When Pa2CuGa6 in Fm-3m, #225 is calculated with r²SCAN, the crystal density is 9.46 g/cc, the formation energy with respect to competing phases is 38 meV atom⁻¹, the cohesive energy is 4.07 eV per atom and the total density of states (TDOS) at EF is 0.82 per eV per atom.

When Cs2EuMg2Te4 in Ima2, #46 is calculated with GGA-PBE, the crystal density is 4.21 g/cc, the formation energy with respect to competing phases is -2 meV atom⁻¹ and the cohesive energy is 2.91 eV per atom.

When LiPt2Be in P4/mmm, #123 is calculated with r²SCAN, the crystal density is 14.34 g/cc, the cohesive energy is 4.89 eV per atom and the total density of states (TDOS) at EF is 0.227 per eV per atom.

When Cs2TiI4Cl2 in I4/mmm, #139 is calculated with r²SCAN+rVV10, the crystal density is 4.32 g/cc, the formation energy with respect to competing phases is 17 meV atom⁻¹ and the cohesive energy is 3.27 eV per atom.

We ran r²SCAN on Ti3Ru3SiSb2 in P-62m, #189 and found that its crystal density is 8.16 g/cc, its cohesive energy is 5.32 eV per atom and its total density of states (TDOS) at EF is 0.81 per eV per atom.

When Fe2CoIr in Fm-3m is calculated with r²SCAN+rVV10, the crystal density is 12.00 g/cc and the total density of states (TDOS) at EF is 0.637 per eV per atom.

When La2AlGe2 in Immm, #71 is calculated with r²SCAN, the crystal density is 6.08 g/cc, the formation energy with respect to competing phases is 74 meV atom⁻¹, the cohesive energy is 4.63 eV per atom and the total density of states (TDOS) at EF is 0.40 per eV per atom.

We ran r²SCAN on Mn2Ni6H5 in R-3m, #166 and found that its crystal density is 7.69 g/cc, its cohesive energy is 3.65 eV per atom and its total density of states (TDOS) at EF is 0.242 per eV per atom.

When SrCoScO5 in C2/c, #15 is calculated with r²SCAN+U, the crystal density is 3.96 g/cc and the formation energy with respect to competing phases is 212 meV atom⁻¹.

When UTaTe8 in P4/mcc, #124 is calculated with r²SCAN, the crystal density is 7.38 g/cc, the formation energy with respect to competing phases is 51 meV atom⁻¹, the cohesive energy is 3.59 eV per atom and the total density of states (TDOS) at EF is 0.42 per eV per atom.

When MnSn2F6 in P21/c, #14 is calculated with r²SCAN+U, the crystal density is 4.02 g/cc and the formation energy with respect to competing phases is 23 meV atom⁻¹.

When K2Se3 in Cmc21 is calculated with r²SCAN, the crystal density is 3.38 g/cc, the formation energy with respect to competing phases is -30 meV atom⁻¹ and the cohesive energy is 2.81 eV per atom. Experimentally, it has a density of 3.31 g/cm³ (directly measured, not X-ray density).